A Si atom (in C4H13N2Si; bonded to H and 2 N, and to O of the surface) of the adsorbed product of the step SiH(NMe2)3 → SiH(NMe2)2* + NMe2* on HfO$_2$($\bar{1}$11) (monoclinic, clean surface) (coverage 0.76 per nm²) was studied in PBEsol ΔSCF on r²SCAN+rVV10 geometries (remark: not checked against measurements; the product may have lower forms), where its shift in Si 2p3/2 binding energy relative to Si bonded to H and 3 N in SiH(NMe2)3 gas equals 1.31 eV.